DFT results

formula & case & functional & remark & result \\
\hline
α-quartz SiO$_2$(0001) with a geminal silanol surface concentration of 9.7 × 10¹⁴ cm⁻² & Al atom (bonded to 2 C and Cl, and to O of the surface) of intact adsorbed AlMe2Cl, surface concentration Γ = 0.70 nm⁻² & HSE06 ΔSCF on r2SCAN+rVV10 geometries & its lab check passed, but had no case like this; its calibration, in a metal, may not carry over & Al 2p3/2 XPS peak position on a binding-energy scale zeroed at the adsorbate-free surface's vacuum level and calibrated with one measured line 78.85 eV \\
clean α-Al$_2$O$_3$(0001) & surface Al atom (bonded to 3 O, and to Cl of the adsorbate; 0.5 Å above the adsorbate-free surface's top heavy atom) beside intact adsorbed BCl3, surface concentration Γ = 0.73 nm⁻² & HSE06 ΔSCF on r2SCAN+rVV10 geometries & its lab check passed, but had no case like this; its calibration, in a metal, may not carry over; at best metastable, as a reacted form is lower; a bond of the surface opens & Al 2p3/2 XPS peak position on a binding-energy scale zeroed at the adsorbate-free surface's vacuum level and calibrated with one measured line 79.54 eV \\
clean AlN(10$\bar{1}$0) slab & surface Al atom (bonded to 3 N, and to C of the adsorbate; 0.1 Å above the adsorbate-free surface's top heavy atom) beside reacted CF2 (split into CF (on Al and N) and F (on Al)), surface concentration Γ = 1.08 nm⁻² & PBEsol ΔSCF on r2SCAN+rVV10 geometries & its lab check passed, but had no case like this; its calibration, in a metal, may not carry over; other products may be lower & Al 2p3/2 XPS peak position on a binding-energy scale zeroed at the adsorbate-free surface's vacuum level and calibrated with one measured line 78.31 eV \\
clean Al(111) surface & surface Al atom (bonded to 9 Al, and to Cl and Mo of the adsorbate; 0.1 Å above the adsorbate-free surface's top heavy atom) beside the adsorbed product of the step MoOCl4 → MoOCl3* + Cl*, surface concentration Γ = 0.91 nm⁻² & r2SCAN ΔSCF on r2SCAN+rVV10 geometries & its lab check passed, but had no case like this; the product may have lower forms & E$_B$(Al 2p3/2) (E$_F$ = 0, calibrated to one experimental line) 72.81 eV; Al 2p3/2 chemical shift referenced to the substrate's own Al 2p3/2 line 0.16 eV; Al 2p3/2 core-level shift excluding final-state screening, relative to the same line of the substrate 0.18 eV; final-state contribution to the Al 2p3/2 core-level shift relative to the substrate peak -0.02 eV \\
bare RuAl(110) & surface Al atom (bonded to 6 Ru and 2 Al, and to Ta of the adsorbate; 0.3 Å below the adsorbate-free surface's top heavy atom) beside intact adsorbed TaCl5, coverage 1.00 per nm² & RPBE ΔSCF on r2SCAN+rVV10 geometries & its lab check passed, but had no case like this; its calibration, in a metal, may not carry over; at best metastable, as a reacted form is lower & E$_B$(Al 2p3/2) (E$_F$ = 0, calibrated to one experimental line) 71.43 eV \\
amorphous Si3N4 with 4.3 NH2 and 4.3 NH per nm² & Al atom (bonded to O and 2 C, and to N of the surface) of intact adsorbed AlMe2(OiPr), coverage 0.86 per nm² & r2SCAN ΔSCF on r2SCAN+rVV10 geometries & its lab check passed, but had no case like this; one small patch, and a learned potential made the glass; the surface is metastable, as it has a lower form; its calibration, in a metal, may not carry over & Al 2p3/2 XPS peak position on a binding-energy scale zeroed at the adsorbate-free surface's vacuum level and calibrated with one measured line 76.85 eV \\
bare NiAl(110) & surface Al atom (bonded to 6 Ni and 4 Al, and to I of the adsorbate; level with the adsorbate-free surface's top heavy atom; one of 2 alike) beside reacted TiI4 (split into I3Ti (on Ni) and I (on Al and Ni)), coverage 1.08 per nm² & RPBE ΔSCF on r2SCAN+rVV10 geometries & its lab check passed, but had no case like this; its calibration, in a metal, may not carry over; other products may be lower & E$_B$(Al 2p3/2) (E$_F$ = 0, calibrated to one experimental line) 72.68 eV \\